DFT results

At the transition-state theory on r2SCAN+rVV10 level, RuO4 adsorbed on hydroxylated rutile SnO2(110), with 4.7 terminal OH and 4.7 bridging OH per nm² (1.29 nm² cell, gas at 10 Pa) (remark: not checked against measurements; sensitive to the slab's thickness) shows a log10 of the equilibrium fractional coverage by the intact molecule, ignoring reactions (250 °C) of -7.4.

According to rev-vdW-DF2//r2SCAN+rVV10, the reaction Ru(tmm)(CO)3 → C7H5O3Ru* + H* (by C-H scission, on the surface's metal atoms; Ru(tmm)(CO)3 = tricarbonyl(trimethylenemethane)ruthenium) at a full inhibitor layer of (dimethylamino)trimethylsilane (bound by SiMe3(NMe2) → SiC3H9* + C2H6N*; 1.1 per nm²) on Ru(0001), with a quarter layer of O in hcp hollows (2×2) (1.76 nm² cell) (remark: not checked against measurements; no path to this product was searched; the inhibitors move aside, over an unknown barrier) has a reaction energy (from the separated reactants to the adsorbed products) of -1.47 eV.